Formula, System, Functional, Remark, Result
"hydroxylated monoclinic ZrO2(-111), with 4.5 bridging OH per nm²", "reaction O-H* + HfCp(NMe2)3 → O-Hf(NMe2)3* + CpH (HfCp(NMe2)3 = (cyclopentadienyl)tris(dimethylamido)hafnium), 1.33 nm² cell", HSE06-D3(BJ)//r2SCAN+rVV10, "r2SCAN+rVV10 missed its lab check on barriers; a lower, reacted state exists; includes a rearrangement of the surface; other bonds change too", activation barrier from the adsorbed state 0.63 eV
single H atom inserted into amorphous Ta₃₆Si₁₄N₅₀, "in one cell, at the most stable site, with nearby atoms Ta 1.85, Ta 1.86, N 2.39 Å away, without zero-point energy", r2SCAN meta-GGA, not checked against measurements; a learned potential made the glass, solution energy per atom at the most stable site relative to H₂ gas -0.84 eV